In2GaPSb2 (100) [#119], 6.6 Å slab | HSE06 | valence band maximum below the vacuum level 4.9 eV
AsSeCl [#12], 2D sheet, 3L | HSE12 | valence band maximum below the vacuum level 6.5 eV
Ga2S3 [Cm], (010) surface, 5.5 Å film | HSE06 | valence band maximum below the vacuum level 6.3 eV
SnGe4Si [Cm], (010) surface, 6.1 Å film, hydrogen-capped | HSE12s | valence band maximum below the vacuum level 5.0 eV
CdSnO3 [R3c], (11-20) surface, 8.3 Å film | HISS+SOC | valence band maximum below the vacuum level 8.1 eV
ordered GaTe0.5Se0.5 [#156], 2D sheet, 3L | PBE0@PBE (remark: doubtful) | valence band maximum below the vacuum level 5.2 eV
B3PAsSb [Cm], (010) surface, 5.1 Å film | HISS+SOC | valence band maximum below the vacuum level 6.0 eV
BaNiO2, (100) surface slab, film thickness ~14 Å | HSE06 | valence band maximum below the vacuum level 4.5 eV
Sb2SeTe2 [P2/m], sheet, 2 layers | SG4 | valence band maximum below the vacuum level 4.8 eV
In2Sb4Se4Te5, sheet | PBEsol | valence band maximum below the vacuum level 5.1 eV
Sn4PtS9Se [#8], 2D sheet, 2L | HSE06+D3(BJ) (remark: doubtful) | valence band maximum below the vacuum level 7.1 eV
Pb2RuBiO6, (001) surface slab, around 8 Å in thickness, indices relative to the ordered structure's axes, outermost Pb exchanged for Sn | r2SCAN | valence band maximum below the vacuum level 5.2 eV
GaAlSe3 (11-20) [#161], 6.4 Å slab | HSE06 (remark: doubtful: the cells may differ in a second way, such as a distortion that only some of them made, so their differences needn't come from the stated change) | valence band maximum below the vacuum level 6.2 eV
CdI2, Hg_{Cd} in a sheet, 1 in every 12 substituted | PBEsol | valence band maximum below the vacuum level 6.3 eV
NaSnBr3 [#36], 2D sheet, 2L | HSE06 | valence band maximum below the vacuum level 6.8 eV
KPbP (11-20) [#186], 6.2 Å slab | r2SCAN | valence band maximum below the vacuum level 3.7 eV